Computed values

Au3Mn, thin (100)-oriented layer, approximately 8 Å thick, with Cu on the outermost Au sites
functional: HSE12s
work function: 3.61 eV

CoRh2Cr (100) surface (I4/mmm, #139), film 7.4 angstroms in thickness
functional: HSE
work function: 4.46 eV

NbTiCAs (11-20) surface (P-3m1, #164), film 4.9 angstroms in thickness
functional: optB88-vdW
work function: 4.09 eV

CoRuSc2 (110) surface (Fm-3m, #225), film 6.6 angstroms in thickness
functional: r²SCAN
work function: 4.20 eV

Co2Fe2Mn3 (11-20) surface (R-3m, #166), film 4.8 angstroms in thickness
functional: vdW-DF3-opt1
remark: doubtful
work function: 4.78 eV

CuV5 (010) surface (Cmmm, #65), film 6.0 angstroms in thickness
functional: HISS
work function: 4.66 eV

AlPtMnTi (110) surface (F-43m, #216), film 4.2 angstroms in thickness
functional: GGA-PBEsol
remark: doubtful
work function: 4.42 eV

Co4WTi5 (101) surface (P4/mmm, #123), film 11.8 angstroms in thickness
functional: HISS
work function: 3.86 eV

Sc2S2BrI, neutral V_{Sc} (next to 2 I and 4 S) in a sheet, periodic cell with 36 atoms
functional: HSE
remark: doubtful
work function: 6.75 eV

MoPt3Cu2 (P4/mmm), (101) surface, 5.3 Å film
functional: r²SCAN
work function: 5.24 eV

Ru5Y6Mg (001) surface (Immm, #71), film 7.2 angstroms in thickness
functional: r²SCAN+SOC
work function: 3.67 eV

NiAs-type NiPo (10-10) surface, film 10.8 angstroms in thickness
functional: HSE
work function: 4.38 eV

PdIr2Cr (11-20) surface (R-3m, #166), film 4.0 angstroms in thickness
functional: HSE
work function: 4.25 eV

Pd4CuSn (C2/m), (100) surface, 9.0 Å film
functional: r²SCAN+SOC
work function: 4.82 eV

Rh5Ti (100) surface (Cmmm, #65), film 5.7 angstroms in thickness
functional: r²SCAN+D3(BJ)
work function: 4.67 eV

CN, (010) film, about 11 Å thick
functional: N12
work function: 3.61 eV

AlCu2PtSc4 (11-20) surface (R-3m, #166), film 11.5 angstroms in thickness
functional: r²SCAN
work function: 3.69 eV

α-MoB2 (11-20) surface (P6/mmm, #191), film 7.5 angstroms in thickness
functional: GGA-PBEsol
work function: 5.32 eV

Hf2TiGe2 (P4/mbm), (101) surface, 9.8 Å film
functional: HISS
work function: 3.83 eV

Pd4As (101) surface (P-42_1c, #114), film 7.6 angstroms in thickness
functional: r²SCAN+SOC
work function: 4.52 eV

CuAgLa2 (110) surface (Pmc2_1, #26), film 3.7 angstroms in thickness
functional: GGA-PBEsol
work function: 3.50 eV

AlHf4C2Te (11-20) surface (P-6m2, #187), film 5.0 angstroms in thickness
functional: optB88-vdW
work function: 3.99 eV

UOs2 (P63/mmc), (10-10) surface, 14.0 Å film
functional: GGA-PBEsol
work function: 4.09 eV

Ag2Ca3 (100) surface (P4/mbm, #127), film 12.0 angstroms in thickness
functional: vdW-DF-cx
work function: 3.02 eV

δ′-Ti2N (101) surface, film 14.9 angstroms in thickness
functional: r²SCAN+rVV10
work function: 2.94 eV

Al3AuY4 (110) surface (P4/mmm, #123), film 10.1 angstroms in thickness
functional: r²SCAN+SOC
work function: 3.43 eV

NiFe3Mn (110) surface (I4mm, #107), film 7.9 angstroms in thickness
functional: HSE
remark: doubtful
work function: 4.66 eV

CuZr4Sc (110) surface (P4/mmm, #123), film 4.5 angstroms in thickness
functional: r²SCAN+SOC
work function: 3.72 eV

Ga4AgCa (110) surface (C2/m, #12), film 10.2 angstroms in thickness
functional: DFT-LDA
work function: 4.33 eV

AlCa2F8, thin (100)-oriented layer, film thickness ~13 Å, plane indexed on the ordered lattice, Mg replacing the outermost Ca atoms
functional: SG4
work function: 8.37 eV

AlAgZr2 (100) surface (I4/mmm, #139), film 8.6 angstroms in thickness
functional: GGA-PBEsol
work function: 3.85 eV

Fe5Mn3 (11-20) surface (R-3m, #166), film 6.1 angstroms in thickness
functional: r²SCAN
remark: doubtful
work function: 3.95 eV